DFT results

hybrid DFT (HSE06) predicts that F on O's site next to Sc on Mg's site in MgO (Fm-3m) (charge +1, spin 1/2, about C2v symmetry, nucleus: Mg with 6 O at 2.10 to 2.13 Å, 2.97 Å from the atom with the most spin, mean of 2 alike) (remark: the isotropic part lacks core polarization) has an isotropic HFCC of magnesium-25 of 0.58 MHz and an anisotropic ²⁵Mg hyperfine coupling constant b (A∥ = a + 2b) of -0.21 MHz.